Computed values

The band of the C-C stretch of CH bonded to two C and Hf (mixed with the bend of CH bonded to two C and Hf; the 2nd highest in wavenumber of 3 such; 6 modes per cell) at the reacting site after the step O-H* + Hf(MeCp)2Me(OMe) → O-Hf(MeCp)2(OMe)* + CH4 on hydroxylated α-cristobalite SiO₂(101) (single silanols, 4.9 OH/nm²) (1.6 nm² supercell) was studied in rev-vdW-DF2 (remark: the product may have lower forms), where its mean length of the stretching bonds equals 1.421 Å.